Simulation summary

* Al2CuIr2FeTi2 (space group P-4m2), neutral missing Ti atom (v_Ti), relative to the pure elements, supercell of 32 atoms: r2SCAN defect formation energy 3.2 eV
* GaZn2Sc (space group P4/mmm), neutral missing Ga atom (v_Ga), relative to the pure elements, supercell of 32 atoms: r2SCAN defect formation energy 1.8 eV